Computed values

With PBE, we obtain for the (0001) D019 GaFe3 surface (P63/mmc) (4.1 Å thin film) (remark: doubtful: it includes the strain energy of another functional's geometry) a surface energy of 2.12 J/m2.

Calculations on the (010) surface of LaTaO4 (Cmc21) (22.0 Å film) with PBEsol yield a surface energy of 0.76 J/m2.

Calculations on the (111) bcc In surface (5.5 Å thin film) with PBEsol (remark: doubtful: it includes the strain energy of another functional's geometry) yield a surface energy of 0.45 J/m2. Measurements on In (I4/mmm) find a mean surface energy of 0.63 J/m² (generally measured just below the melting point).

With PBE, we obtain for the (001) MoW2Si6 surface (C222) (19.8 Å thin film) (remark: doubtful: it includes the strain energy of another functional's geometry) a surface energy of 2.01 J/m2.

Calculations on the (100) ordered SrHf0.5Ti0.5O3 surface (I4/m) (5.5 Å thin film) with LDA yield a surface energy of 1.25 J/m2.

Calculations on the (001) surface of Hf3C2N (Immm) (14.6 Å film) with PBEsol yield a surface energy of 4.28 J/m2.

With r²SCAN, we obtain for the (001) surface of rock-salt YAs (Fm-3m) (5.8 Å film) (remark: doubtful: it includes the strain energy of another functional's geometry) a surface energy of 0.74 J/m2.

Calculations on the (11-20) AlGaO3 surface (R3c) (4.9 Å thin film) with PBEsol+D3 (remark: doubtful: it includes the strain energy of another functional's geometry) yield a surface energy of 2.13 J/m2.

Calculations on the (11-20) FeCo surface (P-6m2) (6.1 Å thin film) with PET-OMat-S (machine-learned potential) yield a surface energy of 2.32 J/m2.

Calculations on the (001) NiCoSi2 surface (P21) (13.3 Å thin film) with PET-OMAD-S (machine-learned potential) yield a surface energy of 1.36 J/m2.

Calculations on the (100) Ti4O5 surface (I4/m) (13.3 Å thin film) with LDA (remark: doubtful: it includes the strain energy of another functional's geometry) yield a surface energy of 1.89 J/m2.

Calculations on the (100) CaLi2SiO4 surface (I-42m) (12.6 Å thin film) with rigid-ion Morse (force field) yield a surface energy of 1.25 J/m2.

With PBE, we obtain for the (110) TiTaC2 surface (P4/mmm) (11.0 Å thin film) a surface energy of 1.56 J/m2.

Calculations on the (100) surface of TaNbP2 (Imm2) (10.0 Å film) with PET-MAD-S 1.6 (machine-learned potential) yield a surface energy of 2.74 J/m2.

Calculations on the (100) surface of LaLuO3 (Pnma) (9.0 Å film) with PBE yield a surface energy of 1.02 J/m2.

Calculations on the (110) NiCo2Ir surface (Pmmm) (8.4 Å thin film) with PBE (remark: not the ground state) yield a surface energy of 2.01 J/m2.

Calculations on the (110) AgPAsI surface (Pmm2) (11.0 Å thin film) with PBEsol (remark: doubtful: the cells may differ in a second way, such as a distortion that only some of them made, so their differences needn't come from the stated change) yield a surface energy of -0.12 J/m2.

With PBE, we obtain for the (11-20) Mg2SrN2 surface (P-3m1) (3.6 Å thin film) a surface energy of 1.16 J/m2.

With PBE, we obtain for the (001) PdSeS surface (P21/c) (5.6 Å thin film) (remark: doubtful: it includes the strain energy of another functional's geometry) a surface energy of 0.57 J/m2.

Calculations on the (001) C49 TiSi2 surface (Cmcm) (10.6 Å thin film) with PBE (remark: doubtful: it includes the strain energy of another functional's geometry) yield a surface energy of 1.54 J/m2.

With r²SCAN, we obtain for the (100) Sn3Si2CGe4 surface (Imm2) (6.0 Å thin film) (remark: doubtful: it includes the strain energy of another functional's geometry) a surface energy of 0.91 J/m2.

With LDA, we obtain for the (11-20) surface of Cu3Zn (R-3m) (3.8 Å film) a surface energy of 1.85 J/m2.

With PBE, we obtain for the (110) surface of TiGeSi (F222) (6.4 Å film) a surface energy of 1.51 J/m2.

With LDA, we obtain for the (110) zinc-blende BiTl surface (12.4 Å thin film) (remark: doubtful: it includes the strain energy of another functional's geometry) a surface energy of 0.36 J/m2.

With RPBE, we obtain for the (110) monoclinic Cr3Se4 surface (C2/m) (10.5 Å thin film) (remark: doubtful: it includes the strain energy of another functional's geometry) a surface energy of 0.45 J/m2.

With PBEsol, we obtain for the (11-20) ordered Ta0.5Nb0.5C surface (R-3m) (7.9 Å thin film) (remark: doubtful: it includes the strain energy of another functional's geometry) a surface energy of 3.61 J/m2.

With PBE, we obtain for the (110) chalcopyrite GaCuSe2 surface (4.0 Å thin film) a surface energy of 0.26 J/m2.

With PET-OMAD-S (machine-learned potential), we obtain for the (001) rock-salt ScN surface (Fm-3m) (11.2 Å thin film) a surface energy of 1.36 J/m2.

Calculations on the (100) α-cristobalite SiO2 surface (P41212) (7.6 Å thin film) with non-SCC DFTB (tight binding) yield a surface energy of 0.56 J/m2. As measured, SiO2 (phase not stated) has a mean surface energy of 0.307 J/m² (silica).

Calculations on the (0001) AlMoSi surface (P3212) (6.6 Å thin film) with PBEsol yield a surface energy of 2.32 J/m2.

With LDA, we obtain for the (100) InSc5N6 surface (C2/m) (14.3 Å thin film) (remark: doubtful: it includes the strain energy of another functional's geometry) a surface energy of 3.00 J/m2.

Calculations on the (110) surface of Rh (Fm-3m) (13.4 Å film) with MEAM (force field) yield a surface energy of 2.92 J/m2.